Computed values

Li5PTe (P4/mmm), on the lattice of Li5PSe by HSE12 => conduction-band effective mass 0.41 m_0
LaCuAuGa2 (I-4m2) by vdW-DF3-opt1 => mean density of states in a window of roughly ±0.2 eV centred on EF 0.573 states/eV per atom
BaCrS2 (P4/nmm), spins parallel by mBEEF => total magnetic moment per atom 1.0 μ_B/atom
LaNiO6Br (P312) by GGA-PBEsol (remark: not the ground state; doubtful: two programs disagree under PBEsol) => lowest q = 0 optical phonon frequency ν_opt (minus sign if imaginary) 117.4 1/cm
Zr2Al3 (Cmcm) by GGA-PBEsol => average volume per atom 18 Å³/atom
HfNiSi3 (P2/m), +0.8% biaxial strain in the (100) plane by vdW-DF-cx => computed bandgap 0.0 eV
MnRh2Cd4 (P4/mmm) by GGA-PBEsol => C33 128.8 GPa, C44 59.09 GPa, highest phonon frequency at q = 0 for the cell used in the calculation 219.7 1/cm, max. atomic spin moment ms 3.824 μB, VRH Poisson's ratio 0.374, vL (polycrystal) 4.047 km/s
infinite-layer SrCuO2, -3.6% biaxial strain in the (100) plane, other dimensions held by MN15-L => mean density of states in a window of roughly ±0.2 eV centred on EF 0.159 states/eV per atom, ⟨vF⟩ 7.426 10⁵ m/s
HfH2S2 (C2/m) by DFT-LDA => computed bandgap 1.1 eV
Li2SrSnSe4 (I-42m) by GW (G0W0 from HSE06) => computed smallest direct gap 3.370 eV
Co7Pd (P-6m2), +0.5% biaxial strain in the (10-10) plane by r²SCAN => mean density of states in a window of roughly ±0.2 eV centred on EF 0.779 states/eV per atom, spin polarisation of the electronic states near the Fermi level -68.27 %, max. atomic spin moment ms 1.896 μB
RbGdTe2 (R-3m) by M05-2X => computed bandgap 4.0 eV
InS (P63/mmc) by DD-r²SCANH => computed smallest direct gap 2.193 eV; vs lab value: InS (β, orthorhombic): smallest direct gap 2.58 eV
ordered Hf0.75Zr0.25O2 (I-42m) by r²SCAN (remark: doubtful: two programs disagree under PBEsol) => total (electronic + ionic) dielectric constant 92
KBaAs (P-62m) by GGA-PBEsol => Hill shear modulus 14.38 GPa, E_VRH 36.73 GPa, C11 44.75 GPa, C12 20.95 GPa, C13 15.63 GPa
ScHfIrCo (F-43m), +2% biaxial strain in the (110) plane by GGA-PBEsol => total magnetic moment per atom 0.2 μ_B/atom
AgAuGa2Se4 (I-4), +0.75% uniaxial strain along [100] by GGA-PBEsol => average volume per atom 24 Å³/atom
Pt3NiSe8 (R-3m) by rev-vdW-DF2 => E_form -0.3 eV atom⁻¹
TiPdGe (P-62m) by HSE12s => mean density of states in a window of roughly ±0.2 eV centred on EF 0.212 states/eV per atom
Nb2VNi (Ama2), -0.8% uniaxial strain along [010] by HSE => computed bandgap 0.0 eV
V2TiZr2N5 (R3m) by r²SCAN => mass density 6.545 g/cm3, average nearest-neighbour interatomic distance 2.144 Å, a-axis length 3.092 Å, cell length c 36.98 Å, average distance from the V site to its 6 nearest neighbors 2.123 Å
LaZrN2 (R-3m) by r²SCAN => E_form -1.8 eV atom⁻¹
ScP (P-6m2), -1.5% uniaxial strain along [11-20] by HSE => computed bandgap 0.0 eV; vs lab value: unstrained ScP (Fm-3m): band gap 1.1 eV
WCd6 (Fm-3m) by GGA-PBEsol => average volume per atom 21 Å³/atom